ScAl (#221), Pd dissolved, element-rich limits at μi = μi(pure element) or where a vacancy formation energy reaches zero, other compounds neglected by r2SCAN (remark: this method missed its lab check; may not be converged with the cell's size; this route is in doubt) => equilibrium activation energy for diffusion by the Sc vacancy mechanism, relative to its most stable site (Sc-rich limit) 3.92 eV, equilibrium activation energy for diffusion by the Sc vacancy mechanism, relative to its most stable site (Al-rich limit) 1.79 eV